Q: What does r2SCAN give for the Sc-Ir-Pt-Ga compound Sc<sub>2</sub>IrPtGa<sub>4</sub> (Amm2)?
A: The states at the Fermi level is 0.49 per eV per atom.

Q: What does r2SCAN give for the Y-Ni-Pt-Sn compound Y<sub>3</sub>NiPt<sub>2</sub>Sn<sub>3</sub> (P-62m)?
A: The states at the Fermi level is 0.28 per eV per atom.

Q: What does r2SCAN give for the silver germanide Ag<sub>7</sub>Ge (Fm-3m)?
A: The states at the Fermi level is 0.27 per eV per atom.

Task: estimate the r2SCAN result for the barium gallium silicide Ba<sub>3</sub>Ga<sub>2</sub>Si<sub>3</sub> (Cmcm).
Answer: states at the Fermi level 0.49 per eV per atom

Q: What does r2SCAN give for the calcium cobalt carbide Ca<sub>2</sub>CoC (I-42d)?
A: The states at the Fermi level is 0.12 per eV per atom.

Task: estimate the r2SCAN result for Sr<sub>2</sub>AgGeSi<sub>2</sub> (Fmmm).
Answer: states at the Fermi level 0.12 per eV per atom

Q: What does r2SCAN give for the magnesium iridium zinc silicide MgIrZnSi (P-6m2)?
A: The states at the Fermi level is 0.16 per eV per atom.

Q: What does r2SCAN give for the Mo-Cr compound MoCr<sub>7</sub> (R-3m)?
A: The states at the Fermi level is 0.15 per eV per atom.

Task: estimate the r²SCAN+rVV10 result for Ta<sub>2</sub>TeS<sub>3</sub> (Imm2).
Answer: states at the Fermi level 0.62 per eV per atom

Task: estimate the r²SCAN+rVV10 result for the strontium palladium antimonide Sr<sub>3</sub>Pd<sub>2</sub>Sb<sub>3</sub> (Cmcm).
Answer: states at the Fermi level 0.28 per eV per atom

Q: What does r2SCAN give for Sc<sub>6</sub>BiAs<sub>2</sub>S<sub>3</sub> (C2/m)?
A: The states at the Fermi level is 0.39 per eV per atom.

Q: What does r²SCAN+rVV10 give for the rubidium plutonium tin telluride Rb<sub>3</sub>Pu<sub>3</sub>SnTe<sub>8</sub> (R-3m)?
A: The states at the Fermi level is 0.63 per eV per atom.